Calculated properties

## tetragonal Ti<sub>2</sub>C (I4<sub>1</sub>/amd), Ti-site Ru (Ru<sub>Ti</sub>), 1 in every 16 substituted
TM results
remark: doubtful: it includes the strain energy of another functional's geometry
substitution energy: 1.43 eV

## orthorhombic TaPt<sub>2</sub>Ni (Pmmn), Ta-site Ti (Ti<sub>Ta</sub>), 1 in every 8 substituted
PET-OMat-S (machine-learned potential) results
substitution energy: -0.35 eV

## orthorhombic ScFe<sub>2</sub>CP (Cmcm), Sc-site Ti (Ti<sub>Sc</sub>), 1 in every 6 substituted
GGA-PBEsol results
substitution energy: 0.90 eV

## cubic Ti<sub>3</sub>Al (Pm-3n), Al-site Cd (Cd<sub>Al</sub>), 1 in every 8 substituted
PET-OMAD-S (machine-learned potential) results
substitution energy: 0.84 eV

## monoclinic Sn<sub>3</sub>O<sub>4</sub> (P2<sub>1</sub>/c), Sn-site Ru (Ru<sub>Sn</sub>) (3-fold site), 1 in every 12 substituted
MS-B86bl results
remark: doubtful: it includes the strain energy of another functional's geometry
substitution energy: 4.05 eV

## tetragonal ScNi<sub>9</sub>Ge<sub>2</sub> (P4/mmm), Ge-site Si (Si<sub>Ge</sub>), 1 in every 8 substituted
GGA-PBEsol results
substitution energy: -0.71 eV

## orthorhombic Mg<sub>2</sub>ZnS<sub>2</sub>Se (Cmc2<sub>1</sub>), Zn-site Bi (Bi<sub>Zn</sub>), 1 in every 8 substituted
rMS-RPBEl results
remark: doubtful: it includes the strain energy of another functional's geometry
substitution energy: 2.85 eV

## Y3AlC (Pm-3m), N substituting for C, 1 in 8
GGA-PBEsol results
substitution energy: -3.02 eV

## trigonal Pt<sub>7</sub>Cu<sub>2</sub> (P-31m), Cu-site Au (Au<sub>Cu</sub>), 1 in every 6 substituted
r2SCAN+rVV10 results
remark: doubtful: it includes the strain energy of another functional's geometry
substitution energy: 0.65 eV

## monoclinic Mg<sub>2</sub>Zn<sub>3</sub>Se<sub>2</sub>Te<sub>3</sub> (Cm), Zn-site In (In<sub>Zn</sub>) (site 1 of 3), 1 in every 9 substituted
MACE-MPA-0 (machine-learned potential) results
substitution energy: 0.66 eV

## monoclinic Ga<sub>5</sub>Al<sub>3</sub>N<sub>6</sub>P<sub>2</sub> (Cm), Al-site Mg (Mg<sub>Al</sub>) (site 3 of 3), 1 in every 6 substituted
r²SCAN results
substitution energy: 1.04 eV

## monoclinic Sr<sub>3</sub>CaHf<sub>4</sub>O<sub>12</sub> (Pm), Hf-site Lu (Lu<sub>Hf</sub>) (site 2 of 2), 1 in every 8 substituted
r²SCAN results
remark: doubtful
substitution energy: 3.29 eV

## C14 Laves phase ScTc2 (P63/mmc), Mg substituting for Sc, 1 in 12
r2SCAN+SOC results
substitution energy: 1.12 eV

## orthorhombic NaPd<sub>3</sub>Ge<sub>2</sub> (Imma), Pd-site Au (Au<sub>Pd</sub>) (site 2 of 2), 1 in every 18 substituted
r2SCAN+SOC results
remark: doubtful: it includes the strain energy of another functional's geometry
substitution energy: 0.88 eV

## orthorhombic Ti<sub>3</sub>Pt<sub>2</sub>NiGe<sub>3</sub> (Imm2), Ge-site In (In<sub>Ge</sub>) (next to 2 Ni, 2 Pt and 6 Ti), 1 in every 12 substituted
r²SCAN results
substitution energy: 1.46 eV

## hexagonal AuCoS<sub>2</sub> (P6<sub>3</sub>/mmc), Co-site Pb (Pb<sub>Co</sub>), 1 in every 8 substituted
r2SCAN+rVV10 results
substitution energy: 3.05 eV

## trigonal Hf<sub>2</sub>Ta<sub>2</sub>CN<sub>3</sub> (P-3m1), Ta-site vanadium, 1 in every 8 substituted
r²SCAN results
substitution energy: 0.63 eV

## cubic NbW<sub>2</sub> (Fd-3m), Nb-site Hf (Hf<sub>Nb</sub>), 1 in every 8 substituted
PET-OMAD-S (machine-learned potential) results
substitution energy: -0.63 eV

## rhombohedral KNbO3 (R3m), Ga substituting for Nb, 1 in 9
PET-OMat-S (machine-learned potential) results
substitution energy: 6.69 eV

## Ta2TiSi3C6 (P3m1), N substituting for C (site 5 of 6), 1 in 18
BEEF-vdW results
remark: doubtful: it includes the strain energy of another functional's geometry
substitution energy: -1.43 eV

## monoclinic SrSnGeO<sub>5</sub> (C2/c), Sn-site Si (Si<sub>Sn</sub>), 1 in every 4 substituted
r2SCAN+rVV10+SOC results
substitution energy: -2.32 eV

## HfV6Ge6 (P6/mmm), W substituting for V, 1 in 18
r²SCAN results
remark: doubtful
substitution energy: 1.00 eV

## Ba2Pt3PdGa4 (C222), Pb substituting for Ga (site 2 of 3), 1 in 12
TM results
remark: doubtful: it includes the strain energy of another functional's geometry
substitution energy: 0.83 eV

## tetragonal VN (I4<sub>1</sub>md), vanadium-site Mn (Mn<sub>V</sub>), 1 in every 18 substituted
r²SCAN results
substitution energy: 2.53 eV